the TiZrPbSrO6(100) surface (I-4) (11.4 Å film) was studied in HSE06, where its calculated energy band gap equals 3.9 eV.